| Compound | Space group | Case | Theory | Remark | Result |
|---|---|---|---|---|---|
| Rb2NiS2 | Immm | As substituting for S, 25% As | PBEsol | - | computed energy of the lowest unoccupied state relative to the highest occupied state 0.000 eV |
| Sn3Ge3Se5Te | P3m1, no. 156 | neutral vacancy on the Sn sublattice (VSn) (site 1 of 3), simulation box of 36 atoms | PBEsol | - | computed energy of the lowest unoccupied state relative to the highest occupied state 0.000 eV |
| AsNbO4 | P-1 | neutral Nb interstitial, 36-atom cell | DD-r²SCANH | - | computed energy of the lowest unoccupied state relative to the highest occupied state 2.344 eV; total magnetic moment per cell 1 μ_B; maximum local spin moment 0.601 μ_B |
| SnSi11 | P31m, no. 157 | neutral Cu at an interstitial site (Cu_i), simulation box of 36 atoms | BEEF-vdW | - | computed energy of the lowest unoccupied state relative to the highest occupied state 0.000 eV |
| TiTe | I41md, no. 109 | neutral vacancy on the Te sublattice (VTe), simulation box of 36 atoms | HSE06 | - | computed energy of the lowest unoccupied state relative to the highest occupied state 0.026 eV |
| Li2MgSi | F-43m, no. 216 | - | LDA | - | computed energy of the lowest unoccupied state relative to the highest occupied state 0.088 eV |
| SiGe | Imm2, no. 44 | neutral vacancy on the Ge sublattice (VGe) (next to 2 Ge and 2 Si), simulation box of 32 atoms | rVV10 | - | computed energy of the lowest unoccupied state relative to the highest occupied state 0.000 eV |
| Cs2MgPb | Cmcm, no. 63 | neutral vacancy on the Pb sublattice (VPb), simulation box of 32 atoms | r2SCAN | doubtful: the moment doesn't fit the electron count, so bands are partly filled on this k-mesh | computed energy of the lowest unoccupied state relative to the highest occupied state 0.000 eV |
| Sn8Ge2S9Se | P1 | neutral Ge-on-S antisite (site 7 of 9), 40-atom cell | rMS-RPBEl | - | computed energy of the lowest unoccupied state relative to the highest occupied state 0.000 eV |
| BaSe3 | Cmcm, no. 63 | As at the Se position (AsSe) (5-fold site), substituted fraction x = 1/24 | PBEsol | doubtful: the moment doesn't fit the electron count, so bands are partly filled on this k-mesh | computed energy of the lowest unoccupied state relative to the highest occupied state 0.000 eV |
| K3HWOS4 | Pmn21, no. 31 | vanadium at the W position, substituted fraction x = 1/4 | CAM-B3LYP | - | computed energy of the lowest unoccupied state relative to the highest occupied state 3.816 eV; total magnetic moment per cell 1 μ_B; maximum local spin moment 0.315 μ_B |
| Pb5S4Te | Immm, no. 71 | - | PBEsol | - | computed energy of the lowest unoccupied state relative to the highest occupied state 0.000 eV |
| Al7GeC4O4 | R3m, no. 160 | intermediate pair | PBEsol | - | computed energy of the lowest unoccupied state relative to the highest occupied state 0.000 eV |
| Mg2CuGaS4 | I-42m, no. 121 | Pt at the Cu position (PtCu), substituted fraction x = 1/5 | HSE06 | - | computed energy of the lowest unoccupied state relative to the highest occupied state 1.605 eV; total magnetic moment per cell 1 μ_B; maximum local spin moment 0.550 μ_B |
| Ag2InBSe4 | I-4 | Ti substituting for In, 1 in 4 | PBEsol | - | computed energy of the lowest unoccupied state relative to the highest occupied state 0.000 eV |
| Sn3Ge11Si2 | P3m1, no. 156 | - | r²SCAN+rVV10 | - | computed energy of the lowest unoccupied state relative to the highest occupied state 0.000 eV |
| Ta3Al2C | P4132, no. 213 | F at the C position (FC), substituted fraction x = 1/4 | HSE06 | - | computed energy of the lowest unoccupied state relative to the highest occupied state 0.000 eV |
| Y2VO5 | C2/c, no. 15 | Sb at the vanadium position (Sb_V), substituted fraction x = 1/4 | HSE06 | - | computed energy of the lowest unoccupied state relative to the highest occupied state 2.405 eV; total magnetic moment per cell 2 μ_B; maximum local spin moment 0.781 μ_B |
| In6GaSb7 | P1 | neutral Sb-on-In antisite (site 5 of 6), 28-atom cell | HSE06 | - | computed energy of the lowest unoccupied state relative to the highest occupied state 0.000 eV |
| Ga3Al5As3Sb5 | Cm, no. 8 | Se at the As position (SeAs) (site 1 of 3), substituted fraction x = 1/9 | LDA | - | computed energy of the lowest unoccupied state relative to the highest occupied state 0.000 eV |
| In2NP | P3m1, no. 156 | S at the N position (SN) (site 1 of 3), substituted fraction x = 1/9 | PBEsol | - | computed energy of the lowest unoccupied state relative to the highest occupied state 0.000 eV |
| HfNiSi | R-3m, no. 166 | - | PBEsol | - | computed energy of the lowest unoccupied state relative to the highest occupied state 0.058 eV |
| SnGe13 | R3m, no. 160 | neutral vacancy on the Ge sublattice (VGe) (site 13 of 13), simulation box of 42 atoms | PBEsol | doubtful: it relaxed to a cell whose proportions differ from the given one's by over 8% | computed energy of the lowest unoccupied state relative to the highest occupied state 0.000 eV |
| YTl2InBr6 | R3, no. 146 | Pb at the In position (PbIn), substituted fraction x = 1/4 | HSE06 | - | computed energy of the lowest unoccupied state relative to the highest occupied state 1.496 eV; total magnetic moment per cell 1 μ_B; maximum local spin moment 0.292 μ_B |
| CuSnBiSe3 | P21/m, no. 11 | neutral vacancy on the Sn sublattice (VSn), simulation box of 24 atoms | PBEsol | - | computed energy of the lowest unoccupied state relative to the highest occupied state 0.000 eV |
| Sr3GeO5 | P-43m, no. 215 | neutral vacancy on the Ge sublattice (VGe), simulation box of 36 atoms | PBEsol | - | computed energy of the lowest unoccupied state relative to the highest occupied state 0.661 eV |
| Cd2OSe | Pnma, no. 62 | Te at the Se position (TeSe), 12.5% Te doping | r²SCAN+D4+SOC | - | computed energy of the lowest unoccupied state relative to the highest occupied state 0.000 eV |
| La2WO6 | P21/c | neutral H interstitial, 36-atom cell | CAM-B3LYP | - | computed energy of the lowest unoccupied state relative to the highest occupied state 4.547 eV; total magnetic moment per cell 1 μ_B; maximum local spin moment 0.474 μ_B |
| Ba3SnO | Imma, no. 74 | P at the O position (PO), 12.5% P doping | HSE06 | - | computed energy of the lowest unoccupied state relative to the highest occupied state 0.000 eV |
| Ga3AlP4 | P-1 | neutral Ga vacancy (site 3 of 3), 32-atom cell | LDA | doubtful: the moment doesn't fit the electron count, so bands are partly filled on this k-mesh | computed energy of the lowest unoccupied state relative to the highest occupied state 0.000 eV |
| InGaSe2 | P-6m2, no. 187 | Sn at the Ga position (SnGa) (next to 1 In and 3 Se), substituted fraction x = 1/12 | HSE06+D3(BJ) | - | computed energy of the lowest unoccupied state relative to the highest occupied state 0.000 eV; maximum local spin moment 0.163 μ_B |
| LiH2SeI | Pmma, no. 51 | As at the Se position (AsSe), substituted fraction x = 1/8 | DD-r²SCANH | - | computed energy of the lowest unoccupied state relative to the highest occupied state 3.139 eV; total magnetic moment per cell 1 μ_B |